First-principles data

Crystal	Space group	System	measured	Method	Remark	Electron affinity [eV]
Al3AsSb2	I-4m2	(100)-oriented surface, 10.6 Å thin film	-	TASK	-	3.98
GeRhTe3	R-3	2D sheet, 1L	-	rMS-RPBEl	-	4.09
anatase HfO2	-	(110)-oriented surface, 5.6 Å thin film	HfO2 (phase not stated): electron affinity = 2.5 eV	DFT (r2SCAN)	-	2.53
GaSe2	-	sulfur dopant on a selenium site (SSe) (2-fold site) in a sheet, sublattice concentration 1/48	-	DFT (r2SCAN)	-	3.86
Zr2N2O	I4/mmm	(100)-oriented surface, 12.0 Å thin film	-	HISS	-	1.98
Zn2BeSTe2	P63mc	(10-10)-oriented surface, 3.5 Å thin film	-	HSE12+SOC	-	2.63
alpha-cristobalite GeO2	P41212	(101)-oriented surface, 12.3 Å thin film	-	DFT (LDA)	-	5.26
NbPo2H	R3m	2D sheet, 2 ML	-	HSE06+D3	-	3.27
Zn2CaRb2Se4	C2/m	(010)-oriented surface, 6.2 Å thin film	-	r2SCAN+rVV10	-	2.70
WSSe	Pnma	2D sheet, 3 ML	-	r2SCAN+D3(BJ)	-	3.82
BiSeBr	P63mc	2D sheet, 1L	-	MS2	doubtful	4.88
Zn2SnCdTe4	I-4	(100)-oriented surface, 16.3 Å thin film	-	DFT-PBEsol	-	4.31
MgPbSe2	C2/m	(100) surface, 16.2 Å film	-	WC	-	3.53
Zn2BeS3	Imm2	(010)-oriented surface, 21.9 Å thin film	-	hybrid DFT (HSE06)	-	2.61
BeCdSn2As4	I-4	(100) surface, 11.6 Å film	-	r2SCAN+rVV10	-	4.05
Cu2TlKCl4	I222	(010)-oriented surface, 14.7 Å thin film	-	DFT (r2SCAN)	-	3.02
Rb2MgCl2I2	I4/mmm	(100) surface, 12.7 Å film	-	DFT-PBEsol	-	2.17
Be2SrN2	I4/mcm	(100)-oriented surface, 5.6 Å thin film	-	DFT-PBEsol	-	3.00
AgBS2	C2/c	(001) surface, 4.6 Å film	-	BEEF-vdW	-	3.99
SnZnTl2Se4	I-42m	(100)-oriented surface, 4.0 Å thin film	-	DFT (r2SCAN)	-	4.44
InBr3	C2/m	sheet, 1 layer	-	r2SCAN+D3(BJ)	-	4.06
UBi2O6	P-3m1	(11-20) surface, 7.8 Å film	-	hybrid DFT (HSE06)	-	3.10
In4ZnP4S	R3m	(11-20)-oriented surface, 6.2 Å thin film	-	hybrid DFT (HSE06)	-	4.33
NaO2Cl	C2/c	(010) surface, 12.9 Å film	-	DFT (r2SCAN)	-	1.66